crystal  space group  theory  modulus of rigidity (G) [GPa]  tensile modulus [GPa]
LiMnI3  R-3  r2SCAN+U  10  27
Pt3ZnB  P-62m  DFT-r2SCAN  49  135